DFT-r2SCAN predicts that an O atom (bonded to 2 In and 1 Ga; 3.26 Å from the defect) at an O vacancy holding one H (charge +1; as H on metal; the missing O was bonded to 2 In and 1 Ga; nearest metals Ga at 1.7 Å, In at 2.2 Å, In at 2.3 Å, In at 3.6 Å and In at 3.7 Å) in amorphous indium gallium oxide with an atomic In:Ga ratio of 1:1 (remark: not checked against measurements; a learned potential made the glass; without the cell's charged background, about 0.2 eV higher per unit of positive charge; with the core hole its sign may differ) has an initial-state O 1s core-level binding energy shift relative to the O average in the defect-free film of -0.33 eV and an O 1s binding energy shift without final-state effects, relative to the same atom in the absence of the defect of -0.05 eV.
DFT-r2SCAN predicts that an O atom (bonded to 1 Ga and 3 Zn; 3.86 Å from the defect) at an O vacancy holding two H (charge +2; as one H on metal and a hydroxyl; the missing O was bonded to 2 Ga and 1 Zn; nearest metals Ga at 1.8 Å, Zn at 2.2 Å, Ga at 2.9 Å, Zn at 3.1 Å and Ga at 3.2 Å) in amorphous Ga-Zn oxide (Ga:Zn = 1:1) (remark: not checked against measurements; a learned potential made the glass; without the cell's charged background, about 0.2 eV higher per unit of positive charge; with the core hole its sign may differ) has an initial-state O 1s core-level binding energy shift relative to the O average in the defect-free film of 0.70 eV and an O 1s binding energy shift without final-state effects, relative to the same atom in the absence of the defect of 0.49 eV.
DFT-r2SCAN gives an O atom (bonded to 2 Ga and 1 Zn; 3.83 Å from the defect) at interstitial H (charge -1; as H on metal; nearest metals Zn at 1.6 Å, Zn at 1.8 Å, Zn at 2.6 Å, Ga at 2.9 Å and Ga at 3.4 Å) in amorphous phase of In-Ga-Zn-O with 1:3:6 cation stoichiometry (remark: not checked against measurements; a learned potential made the glass; usually not the lowest form at this charge; includes a lasting rearrangement of the glass; without the cell's charged background, about 0.2 eV higher per unit of positive charge; with the core hole its sign may differ) an initial-state O 1s core-level binding energy shift relative to the O average in the defect-free film of 0.37 eV and an O 1s binding energy shift without final-state effects, relative to the same atom in the absence of the defect of 0.13 eV.
DFT-r2SCAN predicts that an O atom (bonded to 2 Ga; to 3 Ga without the defect; 2.68 Å from the defect) at an O vacancy holding one H (charge +1; as H on metal; the missing O was bonded to 3 Ga; nearest metals Ga at 1.8 Å, Ga at 2.3 Å, Ga at 3.1 Å, Zn at 3.1 Å and Ga at 3.5 Å) in amorphous gallium zinc oxide with an atomic Ga:Zn ratio of 5:1 (remark: not checked against measurements; a learned potential made the glass; without the cell's charged background, about 0.2 eV higher per unit of positive charge; with the core hole its sign may differ) has an initial-state O 1s core-level binding energy shift relative to the O average in the defect-free film of -0.57 eV and an O 1s binding energy shift without final-state effects, relative to the same atom in the absence of the defect of -0.22 eV.
DFT-r2SCAN predicts that an O atom (neighbours Ga at 1.85 Å (which has 4 O), Zn at 1.94 Å (4 O), Zn at 1.99 Å (4 O); 2.36 Å from the defect) at an O vacancy (charge +2; the missing O was bonded to 1 Ga and 2 Zn; nearest metals Zn at 2.0 Å, Zn at 2.7 Å, Ga at 2.7 Å, Zn at 2.8 Å and Zn at 3.0 Å) in amorphous gallium zinc oxide with an atomic Ga:Zn ratio of 1:5 (remark: not checked against measurements; a learned potential made the glass; includes a lasting rearrangement of the glass; without the cell's charged background, about 0.2 eV higher per unit of positive charge; with the core hole its sign may differ) has an initial-state O 1s core-level binding energy shift relative to the O average in the defect-free film of -0.01 eV and an O 1s binding energy shift without final-state effects, relative to the same atom in the absence of the defect of 0.45 eV.
DFT-r2SCAN predicts that an O atom (bonded to 1 In and 2 Ga; 2.86 Å from the defect) at interstitial H (charge -1; as a hydroxyl; nearest metals Ga at 2.5 Å, In at 2.6 Å, In at 2.7 Å, In at 3.0 Å and In at 3.2 Å) in amorphous phase of In-Ga-Zn-O with 2:3:1 cation stoichiometry (remark: not checked against measurements; a learned potential made the glass; it may ionize in a larger cell; metals trap two of the electrons, and in HSE06 such forms are almost never as stable as charge +1; without the cell's charged background, about 0.2 eV higher per unit of positive charge; with the core hole its sign may differ) has an initial-state O 1s core-level binding energy shift relative to the O average in the defect-free film of -0.39 eV and an O 1s binding energy shift without final-state effects, relative to the same atom in the absence of the defect of -0.49 eV.
DFT-r2SCAN predicts that an O atom (bonded to 1 In and 3 Zn; 3.74 Å from the defect) at an O vacancy (charge +2; the missing O was bonded to 2 In and 1 Zn; nearest metals In at 2.4 Å, In at 2.4 Å, Zn at 2.7 Å, Zn at 3.0 Å and Zn at 3.4 Å) in amorphous indium zinc oxide with an atomic In:Zn ratio of 1:3 (remark: not checked against measurements; a learned potential made the glass; without the cell's charged background, about 0.2 eV higher per unit of positive charge; with the core hole its sign may differ) has an initial-state O 1s core-level binding energy shift relative to the O average in the defect-free film of 0.08 eV and an O 1s binding energy shift without final-state effects, relative to the same atom in the absence of the defect of -0.14 eV.
DFT-r2SCAN gives an O atom (bonded to 4 Zn; 3.59 Å from the defect) at interstitial H (charge +1; as a hydroxyl; nearest metals Zn at 2.2 Å, Zn at 2.4 Å, Zn at 2.4 Å, Zn at 2.7 Å and In at 2.7 Å) in amorphous indium zinc oxide with an atomic In:Zn ratio of 1:5 (remark: not checked against measurements; a learned potential made the glass; includes a lasting rearrangement of the glass; without the cell's charged background, about 0.2 eV higher per unit of positive charge; with the core hole its sign may differ) an initial-state O 1s core-level binding energy shift relative to the O average in the defect-free film of 0.27 eV and an O 1s binding energy shift without final-state effects, relative to the same atom in the absence of the defect of 0.33 eV.
DFT-r2SCAN predicts that an O atom (neighbours Ga at 1.84 Å (which has 4 O), Zn at 1.94 Å (4 O), Zn at 2.20 Å (5 O), Zn at 2.40 Å (5 O); 3.26 Å from the defect) at an O vacancy (charge +2; the missing O was bonded to 2 In and 2 Zn; nearest metals Zn at 2.4 Å, In at 2.6 Å, Zn at 2.6 Å, In at 2.7 Å and In at 3.3 Å) in amorphous phase of In-Ga-Zn-O with 5:1:3 cation stoichiometry (remark: not checked against measurements; a learned potential made the glass; includes a lasting rearrangement of the glass; without the cell's charged background, about 0.2 eV higher per unit of positive charge; with the core hole its sign may differ) has an initial-state O 1s core-level binding energy shift relative to the O average in the defect-free film of -0.15 eV and an O 1s binding energy shift without final-state effects, relative to the same atom in the absence of the defect of 0.38 eV.
DFT-r2SCAN predicts that an O atom (bonded to 4 Ga; 2.26 Å from the defect) at an O vacancy (charge +2; the missing O was bonded to 3 Ga; nearest metals Ga at 2.0 Å, Ga at 2.0 Å, Ga at 2.3 Å, Ga at 2.8 Å and Ga at 3.0 Å) in amorphous In-Ga oxide (In:Ga = 1:5) (remark: not checked against measurements; a learned potential made the glass; without the cell's charged background, about 0.2 eV higher per unit of positive charge; with the core hole its sign may differ) has an initial-state O 1s core-level binding energy shift relative to the O average in the defect-free film of 0.78 eV and an O 1s binding energy shift without final-state effects, relative to the same atom in the absence of the defect of 0.75 eV.
DFT-r2SCAN predicts that an O atom (bonded to 4 Zn; 2.46 Å from the defect) at an O vacancy holding one H (charge -1; as H on metal; the missing O was bonded to 2 In and 2 Zn; nearest metals In at 1.4 Å, In at 2.3 Å, Zn at 2.4 Å, Zn at 3.1 Å and Zn at 3.1 Å) in amorphous phase of In-Ga-Zn-O with 2:1:3 cation stoichiometry (remark: not checked against measurements; a learned potential made the glass; it may ionize in a larger cell; metals trap two of the electrons, and in HSE06 such forms are almost never as stable as charge +1; without the cell's charged background, about 0.2 eV higher per unit of positive charge; with the core hole its sign may differ) has an initial-state O 1s core-level binding energy shift relative to the O average in the defect-free film of 0.23 eV and an O 1s binding energy shift without final-state effects, relative to the same atom in the absence of the defect of -0.23 eV.
DFT-r2SCAN predicts that an O atom (bonded to 2 Ga and 2 Zn; 2.55 Å from the defect) at an O vacancy with one H 2.5 Å away (charge +1; as H on metal; the missing O was bonded to 3 Ga; the metals nearest to the vacant site are Ga at 1.8 Å, Ga at 2.2 Å, Ga at 2.3 Å, Zn at 2.8 Å and Ga at 3.1 Å) in amorphous phase of In-Ga-Zn-O with 1:4:1 cation stoichiometry (remark: not checked against measurements; a learned potential made the glass; without the cell's charged background, about 0.2 eV higher per unit of positive charge; with the core hole its sign may differ) has an initial-state O 1s core-level binding energy shift relative to the O average in the defect-free film of 0.18 eV and an O 1s binding energy shift without final-state effects, relative to the same atom in the absence of the defect of -0.87 eV.
DFT-r2SCAN predicts that an O atom (bonded to 3 In; to 4 In without the defect; 3.65 Å from the defect) at an O vacancy holding two H (charge +2; as one H on metal and a hydroxyl; the missing O was bonded to 4 In; nearest metals In at 2.0 Å, In at 2.3 Å, In at 2.4 Å, In at 2.9 Å and In at 4.0 Å) in a-In2O3 (remark: not checked against measurements; a learned potential made the glass; without the cell's charged background, about 0.2 eV higher per unit of positive charge; with the core hole its sign may differ) has an initial-state O 1s core-level binding energy shift relative to the O average in the defect-free film of 0.38 eV and an O 1s binding energy shift without final-state effects, relative to the same atom in the absence of the defect of 0.01 eV.
DFT-r2SCAN predicts that an O atom (bonded to 1 In, 1 Ga and 2 Zn; 2.99 Å from the defect) at an O vacancy with one H 3.6 Å away (charge -1; as H on metal; the missing O was bonded to 2 In and 1 Zn; the metals nearest to the vacant site are In at 1.6 Å, In at 2.1 Å, In at 2.2 Å, Zn at 2.6 Å and Zn at 3.1 Å) in amorphous phase of In-Ga-Zn-O with 3:1:1 cation stoichiometry (remark: not checked against measurements; a learned potential made the glass; it may ionize in a larger cell; metals trap two of the electrons, and in HSE06 such forms are almost never as stable as charge +1; without the cell's charged background, about 0.2 eV higher per unit of positive charge; with the core hole its sign may differ) has an initial-state O 1s core-level binding energy shift relative to the O average in the defect-free film of 0.96 eV and an O 1s binding energy shift without final-state effects, relative to the same atom in the absence of the defect of 0.14 eV.
DFT-r2SCAN predicts that an O atom (bonded to 2 In and 1 Ga; to 2 In and 2 Ga without the defect; 3.26 Å from the defect) at two interstitial H from a split H2 (charge 0; as one H on metal and a hydroxyl; the metals nearest to either H are In at 1.7 Å, Ga at 2.5 Å, In at 2.7 Å, In at 2.8 Å and In at 3.0 Å) in amorphous indium gallium oxide with an atomic In:Ga ratio of 2:1 (remark: not checked against measurements; a learned potential made the glass; with the core hole its sign may differ) has an initial-state O 1s core-level binding energy shift relative to the O average in the defect-free film of -0.30 eV and an O 1s binding energy shift without final-state effects, relative to the same atom in the absence of the defect of -0.15 eV.
DFT-r2SCAN gives an O atom (bonded to 1 In and 2 Ga; 2.73 Å from the defect) at interstitial H (charge -1; as a hydroxyl; nearest metals Ga at 2.4 Å, Zn at 2.6 Å, In at 3.0 Å, Ga at 3.1 Å and Ga at 3.5 Å) in amorphous phase of In-Ga-Zn-O with 1:2:1 cation stoichiometry (remark: not checked against measurements; a learned potential made the glass; it may ionize in a larger cell; metals trap two of the electrons, and in HSE06 such forms are almost never as stable as charge +1; without the cell's charged background, about 0.2 eV higher per unit of positive charge; with the core hole its sign may differ) an initial-state O 1s core-level binding energy shift relative to the O average in the defect-free film of 0.07 eV and an O 1s binding energy shift without final-state effects, relative to the same atom in the absence of the defect of 0.15 eV.